Al2B4N3P3 [Amm2] was studied in LAK, where its hole effective mass (harmonic mean over directions) equals 0.669 mₑ. Pb$_3$S$_2$Se [Immm] (+1.5% axial strain in the [100] direction) was studied in GGA-PBEsol (remark: doubtful: the gap is so narrow that the bands may be crossed or inverted), where its computed bandgap equals 0.07 eV. TiTaSnSe$_6$ [P3m1] (at 4 gigapascals) was studied in MS2, where its computed bandgap equals 0.00 eV. BaLuNi$_2$O$_5$ [P4/mmm] was studied in PBE+U, where its average volume per atom equals 12.5 Å³/atom.